cubic diamond (C), interstitial F, in the energetically most favorable arrangement on its migration route by HSE06 (remark: depends on the cell's size; a rival form or path lies close; the same calculation in r2SCAN missed its lab check) → relaxation volume for q = -1, E_F at the VBM 12.8 Å³, relaxation volume for q = -1, E_F at the CBM 11.9 Å³